DFT results

r2SCAN+rVV10 run on MgH6C2O6S2 in P-3, orbitals: C H Mg O S finished: proportion of oxygen p states at the top of the valence band of a free-standing single layer = 97 %, S s contribution to the monolayer valence band maximum = 0.0 %, proportion of sulfur p states at the top of the valence band of a free-standing single layer = 0.0 %, C s-orbital character of the CBM in the freestanding monolayer = 12 %, C p contribution to the monolayer conduction band minimum = 0.0 %, H s-orbital character of the CBM in the freestanding monolayer = 26 %